Calculated properties

compound; symmetry; functional; result
C14H21N3OS; P-1, No. 2; r2SCAN with spin–orbit coupling; "valence-band spin splitting Δv 0.00 meV; spin-splitting parameter α of the valence band 0.00 eV Å; conduction band spin-splitting energy 0.00 meV; spin-splitting coefficient α for conduction electrons 0.00 eV Å"
Ti6Rh5Ga; Immm, No. 71; DFT-r2SCAN; formation energy -0.72 eV atom⁻¹
Sc4Ta2C3S3; C2/c, No. 15; DFT-r2SCAN; "Bader volume averaged over Sc sites 9.6 Å^3; Bader volume averaged over Ta sites 12.8 Å^3; Bader volume averaged over C sites 15.1 Å^3; Bader volume averaged over S sites 21.3 Å^3"
Nb2Fe3Ir; P63/mmc, No. 194; DFT-r2SCAN; "nearest-neighbour spacing d(Fe–Fe) 2.37 Å; closest Fe–Ir contact distance 2.52 Å; closest Nb–Fe contact distance 2.85 Å"
AcO(NO3); Pmmn, No. 59; DFT-r2SCAN; "electron DOS mass mde 10 m_e; conduction band effective density of states Nc at 300 K 8.2e+20 per cm³; ΔE to next CB 0.54 eV; effective mass of a hole (m*h) 2.8 m_e; hole density-of-states effective mass 3.2 m_e; hole effective density of states (Nv) at 300 K 1.4e+20 per cm³"
Zn(NO3)2; Pa-3, No. 205; DFT-r2SCAN; electron band mass 17.00 m_e
TiFe3; Cmcm; DFT-r2SCAN; average volume per atom 12.5 Å³/atom
LaZn2; P63/mmc, No. 194; DFT-r2SCAN; "absorption cross section per unit volume of a small sphere in water from 400 to 700 nm 15 μm²/μm³; absorption cross section per unit volume of a small sphere in water from 700 to 1350 nm 3.3 μm²/μm³"